IrPtGeSi (space group Pm), under -1.5% of biaxial strain in the (001) plane (on the ordered crystal's own axes); DFT-PBE; mean density of states in a window of roughly ±0.4 eV centred on EF: 0.182 states/eV per atom
alpha-Ta2C, H_i×, 27-atom host supercell; DFT-PBEsol; mean density of states in a window of roughly ±0.4 eV centred on EF: 0.271 states/eV per atom
Ta2NbIr (space group Fm-3m); DFT-PBEsol; mean density of states in a window of roughly ±0.4 eV centred on EF: 0.536 states/eV per atom
TaW2 (space group Fmmm), Nb_W, 6.25% Nb doping, in-plane biaxial strain of -1.2%, (001) orientation (pseudocubic {110}); DFT-r2SCAN; mean density of states in a window of roughly ±0.4 eV centred on EF: 0.511 states/eV per atom
HfZrTiN3 (space group P3m1); DFT (LDA); mean density of states in a window of roughly ±0.4 eV centred on EF: 0.333 states/eV per atom
Ti2Mo2CN (space group I-4m2), Va_Ti×, 30-atom host supercell; DFT-r2SCAN; mean density of states in a window of roughly ±0.4 eV centred on EF: 0.584 states/eV per atom
Sr4Sn2BiSbP4 (space group Fmm2), Ca_Sr (next to 5 P and 1 Sn), substitution level 1/8; DFT-PBE; mean density of states in a window of roughly ±0.4 eV centred on EF: 0.305 states/eV per atom
AgCuAl (space group P3m1), Va_Cu×, 27-atom host supercell; PBE+rVV10L (remark: doubtful: the k-mesh, or the interpolation on it, may be too coarse); mean density of states in a window of roughly ±0.4 eV centred on EF: 0.312 states/eV per atom